{"compound": "Hg₂(H₄TeO₆)(H₆TeO₆)·2H₂O", "space_group": "P1̄", "system": "mobile electrons", "method": "HSE06 with spin–orbit coupling", "Seebeck coefficient S at T = 300 K and doping concentration 1e+18 cm⁻³ [μV/K]": -583, "Seebeck coefficient S at T = 300 K and doping concentration 1e+19 cm⁻³ [μV/K]": -386, "Seebeck coefficient S at T = 300 K and doping concentration 1e+20 cm⁻³ [μV/K]": -198, "Seebeck coefficient S at T = 300 K and doping concentration 1e+21 cm⁻³ [μV/K]": -47}
{"compound": "LaO₃Y", "space_group": "Imma", "system": "mobile electrons", "method": "r2SCAN with spin–orbit coupling", "Seebeck coefficient S at T = 300 K and doping concentration 1e+18 cm⁻³ [μV/K]": -507, "Seebeck coefficient S at T = 300 K and doping concentration 1e+19 cm⁻³ [μV/K]": -312, "Seebeck coefficient S at T = 300 K and doping concentration 1e+20 cm⁻³ [μV/K]": -138, "Seebeck coefficient S at T = 300 K and doping concentration 1e+21 cm⁻³ [μV/K]": -43}
{"compound": "CdP2", "space_group": "Pna21", "system": "electrons", "method": "HSE06 with spin–orbit coupling", "Seebeck coefficient S at T = 300 K and doping concentration 1e+18 cm⁻³ [μV/K]": -526, "Seebeck coefficient S at T = 300 K and doping concentration 1e+19 cm⁻³ [μV/K]": -330, "Seebeck coefficient S at T = 300 K and doping concentration 1e+20 cm⁻³ [μV/K]": -152, "Seebeck coefficient S at T = 300 K and doping concentration 1e+21 cm⁻³ [μV/K]": -45}
{"compound": "Cs2KBiF6", "space_group": "Fm-3m", "system": "holes", "method": "r2SCAN with spin–orbit coupling", "Seebeck coefficient S at T = 300 K and doping concentration 1e+18 cm⁻³ [μV/K]": 732, "Seebeck coefficient S at T = 300 K and doping concentration 1e+19 cm⁻³ [μV/K]": 534, "Seebeck coefficient S at T = 300 K and doping concentration 1e+20 cm⁻³ [μV/K]": 336, "Seebeck coefficient S at T = 300 K and doping concentration 1e+21 cm⁻³ [μV/K]": 146}
{"compound": "cubic diamond (C)", "system": "mobile holes (h⁺)", "method": "HSE06 with spin–orbit coupling", "Seebeck coefficient S at T = 300 K and doping concentration 1e+18 cm⁻³ [μV/K]": 526, "Seebeck coefficient S at T = 300 K and doping concentration 1e+19 cm⁻³ [μV/K]": 330, "Seebeck coefficient S at T = 300 K and doping concentration 1e+20 cm⁻³ [μV/K]": 147, "Seebeck coefficient S at T = 300 K and doping concentration 1e+21 cm⁻³ [μV/K]": 38}
{"compound": "InSSeY", "space_group": "P6̄m2", "system": "mobile holes (h⁺)", "method": "HSE06 with spin–orbit coupling", "Seebeck coefficient S at T = 300 K and doping concentration 1e+18 cm⁻³ [μV/K]": 339, "Seebeck coefficient S at T = 300 K and doping concentration 1e+19 cm⁻³ [μV/K]": 157, "Seebeck coefficient S at T = 300 K and doping concentration 1e+20 cm⁻³ [μV/K]": 44}
{"compound": "N₃Sr₂V", "space_group": "C2/c", "system": "mobile holes (h⁺)", "method": "HSE06 with spin–orbit coupling", "Seebeck coefficient S at T = 300 K and doping concentration 1e+18 cm⁻³ [μV/K]": 615, "Seebeck coefficient S at T = 300 K and doping concentration 1e+19 cm⁻³ [μV/K]": 417, "Seebeck coefficient S at T = 300 K and doping concentration 1e+20 cm⁻³ [μV/K]": 224, "Seebeck coefficient S at T = 300 K and doping concentration 1e+21 cm⁻³ [μV/K]": 58}
{"compound": "Co₂GaNb₂Sb", "space_group": "I4̄2d", "system": "mobile holes (h⁺)", "method": "HSE06 with spin–orbit coupling", "Seebeck coefficient S at T = 300 K and doping concentration 1e+18 cm⁻³ [μV/K]": 496, "Seebeck coefficient S at T = 300 K and doping concentration 1e+19 cm⁻³ [μV/K]": 303, "Seebeck coefficient S at T = 300 K and doping concentration 1e+20 cm⁻³ [μV/K]": 136, "Seebeck coefficient S at T = 300 K and doping concentration 1e+21 cm⁻³ [μV/K]": 63}